First-principles data

crystal; case; functional; remark; result
free-standing (001) slab of polar orthorhombic (Pca21) ZrO2 with 6 cation layers; polar axis c, 1×2 cell, with 2 × (OH⁻ added on the positive face and H⁺ added on the negative face), doped with 1 N for O and 1 F for O per 53 Å² cell, dopants in the middle layers; r2SCAN+rVV10; not checked against measurements; solution energy of N taking up HF and NH3 and giving off H2O 1.688 eV per N
bilayer of α-In2Se3-type Al2Se3 (fourfold side up) on α-In2Se3-type Al2Se3 (fourfold side down) midway between AbBcA BaCcB and AbBcA CbAaC stacking; stacking written from the bottom layer up, anion sites capitalized; r2SCAN+rVV10; not checked against measurements; "energy referenced to the AbBcA BaCcB stacking order 13.83 meV per unit cell; van der Waals gap (distance between facing atomic planes) 3.446 Å"
amorphous Ga-Zn-O with Ga:Zn = 5:1; "O atom (bonded to 3 Ga and 1 Zn; 3.95 Å from the defect) at an O vacancy with one H 2.9 Å away (charge -1; as H on metal; the missing O was bonded to 3 Ga; the metals nearest to the vacant site are Ga at 1.6 Å, Ga at 1.6 Å, Ga at 2.1 Å, Ga at 3.4 Å and Ga at 3.4 Å)"; r2SCAN; "such values missed their lab check; a learned potential made the glass; metals trap two of the electrons"; "¹⁷O quadrupole coupling constant (C_Q) 3.57 MHz; η (EFG) 0.40"
the aqueous cleavage of the Si-Ge bond of Si(GeH3)(OH)F-GeH3 (a cluster model of SiGe) by water; 3 further explicit waters, in pure water, associative path; ωB97M-V/SMD//B3LYP-D4; "this method missed its lab check; the change with temperature is unreliable; ωB97M-V's barriers for Ge and SiGe are far above those from measured etch rates"; "overall free-energy barrier ΔG‡ (80 °C, largest climb from the reactants or any earlier minimum) 79.5 kJ mol⁻¹; log10 of the reaction rate per bond in 1/s from the Eyring equation for pure water at 80 °C 1.1; overall free-energy barrier ΔG‡ (160 °C, largest climb from the reactants or any earlier minimum) 94.1 kJ mol⁻¹; log10 of the reaction rate per bond in 1/s from the Eyring equation for pure water at 160 °C 1.6"